Computed values

Calculations on the (11-20) surface of AgGaSbCl (space group R3m) (4.4 Å film) with HSE06+D3(BJ) yield a calculated band gap E_g of 2.82 eV.

Calculations on BaPb3S4O12 (space group Pm) with PBEsol yield a crystallographic density D_x of 5.990 g/cm³, an average nearest-neighbor distance of 1.745 Å, an a-axis lattice constant of 6.843 Å, a b of 5.481 Å, a c of 7.977 Å and a conventional-cell β of 90.68 deg.

Calculations on MnCoB (space group Fmmm) with PBEsol yield a V/N of 8.5 Å3/atom.

Calculations on B at the Si position (B_Si) (next to 4 Si) in tetragonal ordered Si0.5Sn0.5 (space group I-4m2) (6.67% B doping) with PBEsol+D3 (remark: doubtful) yield an electronic DOS in a window of about ±0.4 eV centered on the Fermi energy of 0.179 states/eV per atom.